Simulation summary

Q: What does r2SCAN+rVV10 give for the band of the Ge-H stretch of GeH bonded to three Si (one mode per cell) at the reacting site before the step Cl* + H* → HCl(g) (at the two atoms of one dimer (Si-Cl and Ge-H)) on otherwise uncovered (001) face of silicon in its 2×1 reconstruction (2.4 nm² cell)?
A: The harmonic vibrational wavenumber ν̃ is 2083 cm^-1, the anharmonic frequency (Morse estimate) is 2004 cm^-1 and the harmonic band position after H → D exchange is 1483 cm^-1.

Task: estimate the PBEsol at r2SCAN's lattice result for a B–Cu defect pair (B_Si–Cu_i) in α-quartz silica (No. 154) (charge 0, C1 symmetry, local vibrational mode: the highest of 4, mostly of atoms other than the defect's B, in a phonon gap) (remark: its lab check passed, but had no case like this).
Answer: ω_harm 1005 cm^-1